When YSn3Sb4 (Pm-3m) is calculated with GGA-PBEsol (remark: doubtful), the VRH shear modulus G is 17.94 GPa, the isotropic Young's modulus in the Voigt–Reuss–Hill (VRH) scheme is 48.86 GPa and the Voigt-Reuss-Hill Poisson ratio ν_VRH is 0.361. We ran PET-OMat-S (machine-learned potential) on chalcopyrite cadmium germanium phosphide (I-42d, no. 122) (ε_biax = +0.5% in the (001) plane) and found that its energy difference ΔE with respect to the unstrained lattice is 0.354 meV/atom and its mean in-plane stress σ∥ (positive = tensile) is 0.467 GPa. When CaZn2PCl3 (Pm, no. 6) is calculated with SCAN+rVV10, the calculated direct band gap is 2.188 eV. We ran MACE-MPA-0 (machine-learned potential) on CsRbC2N2 (Pmm2, no. 25) (remark: doubtful: the cell and its end members may not have kept one structure) and found that its enthalpy of mixing ΔH_mix from the Pmmn end members RbCN and CsCN is 13.69 meV/atom. When TiNbGa2As2 (P4mm) is calculated with SevenNet-0 (machine-learned potential), the bulk modulus is 133 GPa. When WPt3 (Pm-3m) (on the lattice of WNi3) is calculated with HSE, the density of electronic states g(E) within roughly 0.2 eV on either side of the Fermi level is 0.969 states/eV per atom and the average Fermi velocity is 4.508 10⁵ m/s. When Ba2IrZnO6 (Fm-3m, no. 225) (ε_biax = -2% in the (001) plane) is calculated with DFT-LDA (remark: not the ground state), the net magnetic moment μ is 0.17 μ_B/atom. We ran PET-OMAD-S (machine-learned potential) on CuTi2Sb2P (Cm) (remark: doubtful: it relaxed to a cell whose proportions differ from the given one's by over 8%) and found that its E_form is -0.40 eV per atom. We ran GGA-PBEsol on SrSc2O4 (Ama2) (+1% biaxial strain in the (010) plane) and found that its energy difference ΔE with respect to the unstrained lattice is 1.003 meV/atom and its mean in-plane stress σ∥ (positive = tensile) is 0.962 GPa. We ran GFN1-xTB (tight binding) on InGa4BAs6 (P3m1, no. 156) and found that its bulk modulus is 68 GPa. We ran GGA-PBEsol on zinc-blende MgSe (F-43m) (-2.25% biaxial strain in the (110) plane, other dimensions held) and found that its energy difference ΔE with respect to the unstrained lattice is 9.510 meV/atom and its mean in-plane stress σ∥ (positive = tensile) is -2.645 GPa. We ran r²SCAN on ordered La2Se0.75S2.25 (Pm, no. 6) and found that its atomic volume is 26.0 Å³ per atom. We ran GGA-PBEsol on Ba3Se2Te (P-3m1, no. 164) and found that its C13 is 28.15 GPa, its C33 is 55.73 GPa, its C44 is 29.95 GPa, its Voigt-Reuss-Hill Poisson ratio ν_VRH is 0.264, its vL (polycrystal) is 3.546 km/s and its S-wave velocity of the polycrystalline material is 2.009 km/s. We ran SevenNet-0 (machine-learned potential) on CdZn2In2O6 (R3m, no. 160) (ε_biax = -3% in the (11-20) plane) and found that its energy difference ΔE with respect to the unstrained lattice is 11.88 meV/atom and its mean in-plane stress σ∥ (positive = tensile) is -4.405 GPa. When MgLuZn (P-62m, no. 189) is calculated with PBEsol+SOC, the density of electronic states g(E) within roughly 0.2 eV on either side of the Fermi level is 0.664 states/eV per atom. We ran MACE-MPA-0+D3(BJ) (machine-learned potential) on LiHfNO (Pmmn, no. 59) (remark: doubtful: the cell is unstable against strain in DFT) and found that its VRH shear modulus G is 103.0 GPa, its isotropic Young's modulus in the Voigt–Reuss–Hill (VRH) scheme is 253.7 GPa, its Voigt-Reuss-Hill Poisson ratio ν_VRH is 0.231, its vL (polycrystal) is 5.867 km/s, its S-wave velocity of the polycrystalline material is 3.470 km/s and its Debye temperature from elastic constants is 523.5 K. When Y2MoWO8 (C2, no. 5) is calculated with r²SCAN, the density of electronic states g(E) within roughly 0.4 eV on either side of the Fermi level is 0.223 states/eV per atom and the highest phonon frequency at q = 0 for the cell used in the calculation is 825.8 cm^-1. When ε-dititanium nitride (ε_biax = -2% in the (110) plane) is calculated with HSE, the calculated bandgap energy is 0.00 eV. When NbRuCu4 (F-43m, no. 216) is calculated with rSCAN (remark: doubtful: it includes the strain energy of another functional's geometry), the E_form is -0.02 eV per atom. When silylpotassium (P21/m, no. 11) is calculated with GGA-PBEsol, the bulk modulus is 14 GPa. We ran GGA-PBEsol on La2OSe2 (Ibam, no. 72) and found that its bulk modulus is 76 GPa. When Zn2AsN3 (Cmc21, no. 36) is calculated with MS-PBEl, the directionally averaged hole effective mass (harmonic mean) is 0.939 m₀. When yuanjiangite (AuSn) (+3% [1-100] uniaxial strain, lateral dimensions fixed) is calculated with GGA-PBEsol (remark: without LO-TO splitting), the highest Γ-point phonon frequency is 160 cm^-1. When Zr2As (I4/mmm, no. 139) (-2% [001] uniaxial strain) is calculated with r²SCAN, the mean transverse normal strain is 0.520 %. We ran GGA-PBEsol on HfIrCu (Cmcm, no. 63) (ε_biax = -1.5% in the (010) plane) and found that its lowest ω_opt(Γ) (< 0 if imaginary) is 84.89 cm^-1. We ran mBJ on CaPtWO6 (P312, no. 149) and found that its calculated direct band gap is 2.979 eV. We ran GGA-PBEsol on ScInAl2N4 (P2/m, no. 10) (under 6 GPa) (remark: without LO-TO splitting) and found that its highest Γ-point phonon frequency is 680 cm^-1. When Rb2CaMgF6 (Fm-3m, no. 225) (under 1.5 GPa) is calculated with HSE, the a-axis lattice constant is 8.468 Å, the theoretical density is 3.821 g/cm³, the average nearest-neighbor distance is 2.222 Å, the shortest center-to-vertex distance in the Mg coordination polyhedron is 1.999 Å, the longest center-to-vertex distance in the Mg coordination polyhedron is 1.999 Å and the dilatation ΔV/V is -2.325 %. When LaAuS2 (Pnnm, no. 58) is calculated with r²SCAN (remark: doubtful), the directionally averaged hole effective mass (harmonic mean) is 0.806 m₀. When InGa2P3 (I-4m2) (+1.5% biaxial strain in the (001) plane) is calculated with GGA-PBEsol, the atomic volume is 22.1 Å³ per atom. Experimentally, La2S3 (γ, Th3P4-defect structure, I-43d) has an optical gap of 2.8 eV. When lanthanum(III) sulfide (P-3m1, no. 164) is calculated with DFT-LDA, the calculated direct band gap is 2.194 eV. We ran GGA-PBEsol on CrRu2 (I4/mmm, no. 139) and found that its S-wave velocity of the polycrystalline material is 3.705 km/s and its Debye temperature from elastic constants is 526.7 K.